PET-MAD-S 1.6 (machine-learned potential) predicts that BaSrSi₄ (C222₁) has a Debye temperature (elastic) of 323.2 K.
PBEsol predicts that InSc₂GaO₆ (R3) has a Debye temperature (elastic) of 549.3 K.
PBE gives Ta₂NbCN₂ (Amm2) a Debye temperature (elastic) of 550.3 K.
MACE-MPA-0+D3(BJ) (machine-learned potential) predicts that In₅P₂As₂Sb (Imm2) has a Debye temperature (elastic) of 219.0 K.
GFN1-xTB (tight binding) predicts that Ga₂PAs (Pmn2₁) has a Debye temperature (elastic) of 322.1 K.
MACE-MPA-0 (machine-learned potential) predicts that LaLuTaAsO8 (Cm) has a Debye temperature (elastic) of 446.7 K.
PBE predicts that Sn₃PbTe₄ (Pm3̄m) has a Debye temperature (elastic) of 204.5 K.
SevenNet-0 (machine-learned potential) gives Sc₂GeSiO₇ (Cm) a Debye temperature (elastic) of 568.0 K.
PBEsol gives In₄P₂AsSb (Pmm2) (remark: doubtful) a Debye temperature (elastic) of 244.9 K.
PBEsol+D3(BJ)-ATM gives Zn3HgTe4 (P-43m) a Debye temperature (elastic) of 193.8 K.
SevenNet-l3i5 (machine-learned potential) predicts that L12 PtAu₃ (Pm3̄m) has a Debye temperature (elastic) of 161.7 K.
PBEsol gives GaVC₂ (R3m) a Debye temperature (elastic) of 498.5 K.
MACE-MPA-0 (machine-learned potential) predicts that AlInGa₂O₆ (R3) has a Debye temperature (elastic) of 571.5 K.
LDA gives SiGeC₂ (P4̄m2) a Debye temperature (elastic) of 892.2 K.
PBEsol gives In4SbAs3 (P-43m) (remark: doubtful: the k-mesh, or the interpolation on it, may be too coarse) a Debye temperature (elastic) of 185.4 K.
MACE-MPA-0 (machine-learned potential) gives BeFeCo2 (Fm-3m) a Debye temperature (elastic) of 545.3 K.
PET-OMAD-S (machine-learned potential) gives Pd₄Se₄Te₃S (P1) a Debye temperature (elastic) of 208.3 K.
PBEsol predicts that RuRhAl₂ (P4/mmm) has a Debye temperature (elastic) of 545.5 K.
PET-OMat-S+D3(BJ) (machine-learned potential) gives AgInBr₄ (P2₁/c) a Debye temperature (elastic) of 139.9 K.
PBE gives In₃Al₂As₂Sb₃ (Imm2) (remark: doubtful) a Debye temperature (elastic) of 237.7 K.
SevenNet-l3i5 (machine-learned potential) gives HfTiSiGeO₈ (I4̄m2) a Debye temperature (elastic) of 587.5 K.
PET-OMAD-S+D3(BJ) (machine-learned potential) gives Cu₂BrCl (P4̄m2) a Debye temperature (elastic) of 170.4 K.
MACE-MPA-0 (machine-learned potential) gives In₂Ga₃Sb₅ (Imm2) a Debye temperature (elastic) of 211.4 K.
PBE gives Zr₃TiO₈ (C222) a Debye temperature (elastic) of 429.5 K.